Computed values

compound	space group	system	theory	free-carrier plasma frequency ω_p [eV]
tetragonal Li3MgSi4	P4_1	-	r2SCAN, from the optical spectrum	2.88
tetragonal K5Sr2O2	P4/mmm	wavelength: 633, thickness: 10	r2SCAN, from the optical spectrum	3.17
rhombohedral Li2PtAl3O6	R-3m	wavelength: 633, thickness: 10	PBEsol, from the optical spectrum	3.00
monoclinic NbTeS4	P2_1/c	-	r2SCAN, from the optical spectrum	3.69
rhombohedral TiW5Re4	R-3m	-	r2SCAN, from the optical spectrum	4.71
rhombohedral La4TiNb4O15	R-3c	wavelength: 633, thickness: 10	r2SCAN, from the optical spectrum	2.45
KBaBi2O6	Fm-3m	-	r2SCAN+rVV10, from the optical spectrum	4.01
rhombohedral Ag3Mg2O3	R-3m	-	r2SCAN, from the optical spectrum	2.35
tetragonal FeCo2Si6	I4/mmm	-	r2SCAN, from the optical spectrum	4.70
Pd5HgS	P4/mmm	-	r2SCAN, from the optical spectrum	3.05
hexagonal NH4Ga3F9	P6_3mc	-	r2SCAN, from the optical spectrum	2.37
rhombohedral Na3Sc4NbO6N2	R-3m	-	r2SCAN+rVV10, from the optical spectrum	2.49
Ca2Y3Se4I2	P-3m1	-	r2SCAN+rVV10, from the optical spectrum	3.35
Sr4Bi3Te	Im-3m	-	r2SCAN+rVV10, from the optical spectrum	4.77
Mg4Ti2O3N3	P-3m1	wavelength: 555, thickness: 200	PBEsol, from the optical spectrum	2.70
orthorhombic perovskite CaVO3	-	-	r2SCAN, from the optical spectrum	2.26
ZrBeAl	P-6m2	-	r2SCAN+rVV10, from the optical spectrum	4.41
monoclinic HfNb2S9	P2_1/m	wavelength: 633, thickness: 10	r2SCAN, from the optical spectrum	4.20
orthorhombic Sc18CO6N11	Pmm2	-	r2SCAN, from the optical spectrum	4.58
TmH2	Fm-3m	wavelength: 555, thickness: 200	PBEsol, from the optical spectrum	4.98
SnTaSe2	P63/mmc	-	r2SCAN, from the optical spectrum	4.15
Na7SrMgPd	P4mm	-	r2SCAN, from the optical spectrum	4.53
D03 TaW3	-	-	r2SCAN, from the optical spectrum	7.05
MgScTi6N8	Fm-3m	-	r2SCAN, from the optical spectrum	5.78
trigonal BSb3N	P321	-	r2SCAN, from the optical spectrum	2.71
trigonal AgTe2	P-3m1	wavelength: 1240, thickness: 10	r2SCAN, from the optical spectrum	6.85
Cs2RbO	P-3m1	-	r2SCAN, from the optical spectrum	2.05
Pr4BiPdTe3	R3m	-	r2SCAN+rVV10, from the optical spectrum	4.21
Sc4Si7	Fmm2	-	r2SCAN, from the optical spectrum	2.93
tetragonal Sc5CN4	I4/m	wavelength: 633, thickness: 10	r2SCAN, from the optical spectrum	3.36
Al3CrZr24N32	P-3m1	-	r2SCAN, from the optical spectrum	2.28
tetragonal InSb2O6	P4_2/mnm	-	r2SCAN+rVV10, from the optical spectrum	2.94